HSE06 on r²SCAN geometries gives an O atom (bonded to 3 In and 1 Ga; 3.92 Å from the defect) at interstitial H (charge +1; as a hydroxyl; nearest metals Zn at 2.3 Å, Ga at 2.5 Å, Zn at 2.6 Å, Ga at 2.7 Å and Zn at 3.4 Å) in amorphous InGaZnO₄ (a-InGaZnO₄) (remark: such values missed their lab check; a learned potential made the glass) a ¹⁷O quadrupole coupling C_Q (eQV_zz/h) of 3.68 MHz.
DFT-r2SCAN predicts that an O atom (bonded to 1 In, 1 Ga and 2 Zn; 3.21 Å from the defect) at an O vacancy holding two H (charge 0; as two H on metals; the missing O was bonded to 1 In, 1 Ga and 2 Zn; nearest metals In at 1.9 Å, Zn at 2.4 Å, Zn at 2.4 Å, Ga at 2.7 Å and Zn at 3.4 Å) in amorphous In-Ga-Zn-O (In:Ga:Zn = 1:1:2) (remark: such values missed their lab check; a learned potential made the glass; includes a lasting rearrangement of the glass) has a ¹⁷O quadrupole coupling C_Q (eQV_zz/h) of 3.05 MHz and a ηQ of 0.69.
LAK on r²SCAN geometries gives an O atom (bonded to 1 In, 1 Ga and 2 Zn; to 2 In, 1 Ga and 1 Zn without the defect; 2.44 Å from the defect) at interstitial H (charge -1; as H on metal; nearest metals In at 1.9 Å, In at 2.1 Å, Ga at 2.2 Å, Zn at 3.0 Å and Zn at 3.1 Å) in amorphous In-Ga-Zn-O (In:Ga:Zn = 5:1:3) (remark: such values missed their lab check; a learned potential made the glass; usually not the lowest form at this charge) a ¹⁷O quadrupole coupling C_Q (eQV_zz/h) of 2.84 MHz.
HSE06 on r²SCAN geometries gives an O atom (bonded to 4 Zn; 2.59 Å from the defect) at interstitial H (charge -1; as H on metal; nearest metals Zn at 1.7 Å, Zn at 1.9 Å, Zn at 2.3 Å, Zn at 2.6 Å and Zn at 3.1 Å) in amorphous In-Zn oxide (In:Zn = 1:5) (remark: such values missed their lab check; a learned potential made the glass; usually not the lowest form at this charge) a ¹⁷O quadrupole coupling C_Q (eQV_zz/h) of -1.44 MHz.
LAK on r²SCAN geometries gives an O atom (neighbours In at 2.03 Å (which has 4 O), In at 2.08 Å (6 O), In at 2.09 Å (5 O); 2.72 Å from the defect) at an O vacancy holding one H (charge +1; as H on metal; the missing O was bonded to 4 In; nearest metals In at 2.0 Å, In at 2.1 Å, In at 2.4 Å, In at 2.4 Å and In at 3.7 Å) in amorphous In₂O₃ (a-In₂O₃) (remark: such values missed their lab check; a learned potential made the glass) a ¹⁷O quadrupole coupling C_Q (eQV_zz/h) of 4.46 MHz and a ηQ of 0.54.
LAK on r²SCAN geometries predicts that an O atom (bonded to 3 In and 1 Ga; to 3 In without the defect; 3.60 Å from the defect) at an O vacancy (charge 0; the missing O was bonded to 1 In and 2 Ga; nearest metals Ga at 1.6 Å, In at 2.2 Å, Ga at 3.1 Å, Ga at 3.7 Å and In at 3.8 Å) in amorphous oxide of In and Ga in the atomic ratio 1:1 (remark: such values missed their lab check; a learned potential made the glass) has a ¹⁷O quadrupole coupling C_Q (eQV_zz/h) of -4.03 MHz.
LAK on r²SCAN geometries gives an O atom (bonded to 3 In and 1 Zn; 2.47 Å from the defect) at interstitial H (charge -1; as H on metal; nearest metals Ga at 1.7 Å, In at 1.9 Å, Zn at 2.2 Å, Ga at 3.0 Å and In at 3.4 Å) in amorphous In-Ga-Zn-O (In:Ga:Zn = 3:1:2) (remark: such values missed their lab check; a learned potential made the glass; the structure isn't a minimum in HSE06; usually not the lowest form at this charge) a ¹⁷O quadrupole coupling C_Q (eQV_zz/h) of -1.18 MHz.
HSE06 on r²SCAN geometries gives an O atom (bonded to 2 Ga and 1 Zn; to 3 Ga and 1 Zn without the defect; 2.62 Å from the defect) at interstitial H (charge -1; as H on metal; nearest metals Ga at 1.6 Å, Ga at 2.5 Å, Ga at 2.8 Å, Ga at 3.0 Å and Ga at 3.3 Å) in amorphous oxide of Ga and Zn in the atomic ratio 5:1 (remark: such values missed their lab check; a learned potential made the glass; usually not the lowest form at this charge) a ¹⁷O quadrupole coupling C_Q (eQV_zz/h) of 5.14 MHz.
DFT-r2SCAN gives an O atom (bonded to 3 In; 3.14 Å from the defect) at interstitial H (charge -1; as a hydroxyl; nearest metals Zn at 2.5 Å, In at 2.6 Å, In at 2.6 Å, In at 3.0 Å and In at 3.3 Å) in amorphous In-Ga-Zn oxide (In:Ga:Zn = 10:1:1) (remark: such values missed their lab check; a learned potential made the glass; it may ionize in a larger cell; metals trap two of the electrons, and in HSE06 such forms are almost never as stable as charge +1) a ¹⁷O quadrupole coupling C_Q (eQV_zz/h) of 3.49 MHz and a ηQ of 0.88.
DFT-r2SCAN gives an O atom (bonded to 3 In; 2.81 Å from the defect) at interstitial H (charge +1; as a hydroxyl; nearest metals In at 2.5 Å, In at 2.7 Å, In at 2.7 Å, In at 2.9 Å and In at 3.0 Å) in amorphous oxide of In and Ga in the atomic ratio 3:1 (remark: such values missed their lab check; a learned potential made the glass; includes a lasting rearrangement of the glass; the sign means little, as η is near 1) a ¹⁷O quadrupole coupling C_Q (eQV_zz/h) of -4.06 MHz and a ηQ of 0.98.
HSE06 on r²SCAN geometries gives an O atom (bonded to 3 Ga; 3.14 Å from the defect) at an O vacancy (charge 0; the missing O was bonded to 3 Ga; nearest metals Ga at 1.3 Å, Ga at 1.8 Å, Ga at 1.9 Å, Ga at 3.2 Å and Ga at 3.4 Å) in amorphous Ga₂O₃ (a-Ga₂O₃) (remark: such values missed their lab check; a learned potential made the glass; includes a lasting rearrangement of the glass) a ¹⁷O quadrupole coupling C_Q (eQV_zz/h) of 5.66 MHz.
DFT-r2SCAN gives an O atom (bonded to 1 In and 2 Ga; 3.96 Å from the defect) at interstitial H (charge -1; as H on metal; nearest metals Ga at 1.5 Å, In at 2.3 Å, In at 2.9 Å, In at 3.1 Å and In at 3.3 Å) in amorphous In-Ga-Zn-O (In:Ga:Zn = 2:1:1) (remark: such values missed their lab check; a learned potential made the glass; usually not the lowest form at this charge; includes a lasting rearrangement of the glass) a ¹⁷O quadrupole coupling C_Q (eQV_zz/h) of 4.08 MHz and a ηQ of 0.48.
HSE06 on r²SCAN geometries predicts that an O atom (bonded to 5 In; 2.99 Å from the defect) at interstitial H (charge +1; as a hydroxyl; nearest metals In at 2.4 Å, In at 2.6 Å, In at 2.7 Å, In at 2.7 Å and Ga at 2.9 Å) in amorphous In-Ga oxide (In:Ga = 2:1) (remark: such values missed their lab check; a learned potential made the glass) has a ¹⁷O quadrupole coupling C_Q (eQV_zz/h) of -2.29 MHz.
DFT-r2SCAN predicts that an O atom (bonded to 3 Zn at 1.88 to 1.91 Å) in amorphous In-Ga-Zn-O (In:Ga:Zn = 1:1:4) (pristine structure from quench run 2) (remark: such values missed their lab check; a learned potential made the glass) has a ¹⁷O quadrupole coupling C_Q (eQV_zz/h) of 3.95 MHz and a ηQ of 0.43.
HSE06 on r²SCAN geometries gives an O atom (bonded to 2 In and 1 Ga; 2.78 Å from the defect) at an O vacancy holding one H (charge +1; as H on metal; the missing O was bonded to 3 In and 1 Zn; nearest metals In at 1.9 Å, Zn at 2.0 Å, In at 2.5 Å, In at 3.1 Å and Zn at 3.5 Å) in amorphous In-Ga-Zn oxide (In:Ga:Zn = 4:2:3) (remark: such values missed their lab check; a learned potential made the glass) a ¹⁷O quadrupole coupling C_Q (eQV_zz/h) of 4.38 MHz.
LAK on r²SCAN geometries predicts that an O atom (bonded to 1 In and 2 Ga at 1.88 to 2.13 Å) in amorphous In-Ga-Zn-O (In:Ga:Zn = 3:2:1) (pristine structure from quench run 2) (remark: such values missed their lab check; a learned potential made the glass) has a ¹⁷O quadrupole coupling C_Q (eQV_zz/h) of 3.31 MHz.
HSE06 on r²SCAN geometries gives an O atom (bonded to 4 Zn; 3.08 Å from the defect) at interstitial H (charge -1; as H on metal; nearest metals Zn at 1.6 Å, Zn at 2.7 Å, Zn at 2.8 Å, Zn at 3.0 Å and Zn at 3.2 Å) in amorphous oxide of Ga and Zn in the atomic ratio 1:5 (remark: such values missed their lab check; a learned potential made the glass; usually not the lowest form at this charge; includes a lasting rearrangement of the glass) a ¹⁷O quadrupole coupling C_Q (eQV_zz/h) of -1.70 MHz.
DFT-r2SCAN gives an O atom (neighbours Zn at 1.82 Å (which has 4 O), Zn at 1.89 Å (4 O), Zn at 1.91 Å (4 O); 2.63 Å from the defect) at an O vacancy (charge +2; the missing O was bonded to 1 Ga and 2 Zn; nearest metals Zn at 1.9 Å, Ga at 2.4 Å, Zn at 2.5 Å, Ga at 2.8 Å and Zn at 3.6 Å) in amorphous In-Ga-Zn-O (In:Ga:Zn = 1:3:6) (remark: such values missed their lab check; a learned potential made the glass) a ¹⁷O quadrupole coupling C_Q (eQV_zz/h) of 4.61 MHz and a ηQ of 0.12.
DFT-r2SCAN gives an O atom (bonded to 2 In and 1 Zn; to 2 In and 2 Zn without the defect; 3.86 Å from the defect) at interstitial H (charge -1; as a hydroxyl; nearest metals Zn at 2.5 Å, Zn at 2.6 Å, Zn at 2.7 Å, In at 2.8 Å and Zn at 3.0 Å) in amorphous In-Zn oxide (In:Zn = 1:1) (remark: such values missed their lab check; a learned potential made the glass; it may ionize in a larger cell; metals trap two of the electrons, and in HSE06 such forms are almost never as stable as charge +1; includes a lasting rearrangement of the glass) a ¹⁷O quadrupole coupling C_Q (eQV_zz/h) of 3.85 MHz and a ηQ of 0.81.
HSE06 on r²SCAN geometries gives an O atom (bonded to 2 Ga and 1 Zn at 1.84 to 1.98 Å) in amorphous oxide of Ga and Zn in the atomic ratio 1:1 (pristine structure from quench run 1) (remark: such values missed their lab check; a learned potential made the glass) a ¹⁷O quadrupole coupling C_Q (eQV_zz/h) of 5.92 MHz.
LAK on r²SCAN geometries gives an O atom (neighbours Ga at 1.85 Å (which has 4 O), Ga at 1.91 Å (4 O), In at 2.29 Å (5 O); 1.82 Å from the defect) at an O vacancy (charge +2; the missing O was bonded to 1 In, 2 Ga and 1 Zn; nearest metals Ga at 1.9 Å, Ga at 2.2 Å, Zn at 2.3 Å, In at 2.7 Å and Ga at 3.0 Å) in amorphous In-Ga-Zn-O (In:Ga:Zn = 2:3:1) (remark: such values missed their lab check; a learned potential made the glass) a ¹⁷O quadrupole coupling C_Q (eQV_zz/h) of 4.74 MHz and a ηQ of 0.07.
LAK on r²SCAN geometries gives an O atom (bonded to 3 Ga at 1.89 to 1.94 Å) in amorphous oxide of In and Ga in the atomic ratio 1:5 (pristine structure from quench run 1) (remark: such values missed their lab check; a learned potential made the glass) a ¹⁷O quadrupole coupling C_Q (eQV_zz/h) of 4.10 MHz.
DFT-r2SCAN gives an O atom (bonded to 1 In, 2 Ga and 1 Zn; 2.84 Å from the defect) at interstitial H (charge -1; as H on metal; nearest metals Zn at 1.7 Å, In at 2.0 Å, In at 2.6 Å, Zn at 3.0 Å and Ga at 3.1 Å) in amorphous In-Ga-Zn oxide (In:Ga:Zn = 1:2:1) (remark: such values missed their lab check; a learned potential made the glass; usually not the lowest form at this charge) a ¹⁷O quadrupole coupling C_Q (eQV_zz/h) of 3.74 MHz and a ηQ of 0.54.
DFT-r2SCAN predicts that an O atom (bonded to 3 In; 3.59 Å from the defect) at an O vacancy holding one H (charge +1; as H on metal; the missing O was bonded to 1 In, 1 Ga and 1 Zn; nearest metals Ga at 1.6 Å, Zn at 2.0 Å, In at 2.4 Å, Zn at 3.5 Å and Zn at 3.7 Å) in amorphous In-Ga-Zn-O (In:Ga:Zn = 2:1:2) (remark: such values missed their lab check; a learned potential made the glass) has a ¹⁷O quadrupole coupling C_Q (eQV_zz/h) of 3.22 MHz and a ηQ of 0.35.